amorphous InGaZnO4 (cooled at 3 K/ps), O atom (neighbours Ga at 1.85 Å (which has 4 O), In at 2.13 Å (6 O), In at 2.25 Å (5 O); 2.73 Å from the defect) at an O vacancy (charge +1; the missing O was bonded to 3 In; nearest metals In at 1.8 Å, In at 2.3 Å, In at 2.4 Å, Ga at 2.9 Å and Ga at 3.5 Å)
functional: HSE06 on r2SCAN geometries
remark: a learned potential made the glass; it may ionize in a larger cell; this form is never the stable one in HSE06
s-orbital spin population in the atom's PAW sphere: 0.009 electrons
on-site p spin magnetisation within the PAW radius: 0.049 electrons

amorphous indium gallium zinc oxide with an atomic ratio of In:Ga:Zn = 3:1:1, In atom (neighbours O at 2.07, 2.17, 2.18, 2.19 and 2.40 Å; H at 1.91 Å; nearest metal Zn at 3.05 Å; 1.91 Å from the defect) at interstitial H (charge 0; as H on metal; nearest metals In at 1.9 Å, Ga at 2.0 Å, Zn at 2.4 Å, In at 3.5 Å and Zn at 3.6 Å)
functional: r2SCAN
remark: a learned potential made the glass; the structure isn't a minimum in HSE06; this form is never the stable one in HSE06
s-orbital spin population in the atom's PAW sphere: -0.009 electrons
on-site p spin magnetisation within the PAW radius: -0.001 electrons
on-site d spin population (PAW sphere): 0.019 electrons